Simulation summary

CeSnO4 (#123), 1 + 1 superlattice by optB88-vdW+U -> atomic volume 12.7 Å³/atom
NbNi (#51) by PET-OMat-S (machine-learned potential) -> atomic volume 14.4 Å³/atom
GeInBiSe (#156) by TM (remark: doubtful: it includes the strain energy of another functional's geometry) -> E_f -0.14 eV atom⁻¹
PbFCl-type LaSeF (P4/nmm) by DFT (r2SCAN) -> atomic volume 20.6 Å³/atom
Sr4Pt2AuZn (#187) by PET-OMat-S (machine-learned potential) -> E_f -0.61 eV atom⁻¹
ordered Hf0.5Zr0.5Ge (#26), 2 + 2 superlattice by DFT (r2SCAN) -> E_f -0.78 eV atom⁻¹
CsKCAs2 (#8), 1 + 1 superlattice by DFT-PBEsol -> atomic volume 35.2 Å³/atom
Hf2Sn2S2Se5Te (P3m1), 4 + 4 superlattice by r2SCAN-L (remark: doubtful: it includes the strain energy of another functional's geometry) -> E_f -0.92 eV atom⁻¹
ordered KSnAs0.5Sb0.25P0.25 (#8) by DFT (r2SCAN) -> atomic volume 32.4 Å³/atom
PbSn2S2Se (Cmc21) by DFT (r2SCAN) -> E_f -0.50 eV atom⁻¹
ordered Zn0.5Cd0.5S0.25Se0.25Te0.5 (#5), 1 + 1 superlattice by DFT (r2SCAN) -> me* 0.11 mₑ
TlCuO2 (#194) by DFT-PBEsol -> density of electronic states g(E) within roughly 0.4 eV on either side of the Fermi level 0.718 states/eV per atom
Ca4AgAuN2 (#12), 2 + 2 superlattice by SG4 -> computed band-gap energy 0.00 eV
Ta4WRu (P4/mmm) by MACE-MPA-0 (machine-learned potential) -> isotropic shear modulus μ (Hill approximation) 92.51 GPa, Hill-averaged Young's modulus 250.5 GPa, C11 426.4 GPa, C12 226.3 GPa, C13 212.1 GPa, C33 420.3 GPa
Mg2Co2Ga3 (#12) by PET-OMat-S (machine-learned potential) -> atomic volume 15.7 Å³/atom
Hf2Zr2CuZnGa2 (#166), 2 + 2 superlattice by DFT (r2SCAN) -> density of electronic states g(E) within roughly 0.4 eV on either side of the Fermi level 0.588 states/eV per atom